We ran RPBE on an individual Al atom on the (100) surface of Fe and found that its shortest adatom–Fe bond length at the saddle point of the hop with the lowest activation energy is 2.35 Å, its perpendicular height at the transition state for the most favourable hop, referenced to the clean surface's highest atom is 1.33 Å, its Bader charge at the saddle point of the lowest-barrier hop is 0.72 e and its abs(μ_spin) on the adatom (Hirshfeld, easiest-hop saddle) is 0.16 Bohr magnetons.